Calculated properties

Formula & System & Functional & Remark & ¹¹⁵In quadrupole coupling C_Q (eQV_zz/h) [MHz] \\
\hline
amorphous In-Ga-Zn-O (In:Ga:Zn = 2:1:2) & In atom (bonded to 6 O; 3.56 Å from the defect) at interstitial H (charge -1; as H on metal; nearest metals In at 1.8 Å, Zn at 1.8 Å, In at 3.0 Å, Zn at 3.1 Å and Zn at 3.2 Å) & HSE06 on r2SCAN geometries & such values missed their lab check, which had only other elements; a learned potential made the glass; usually not the lowest form at this charge & -94 \\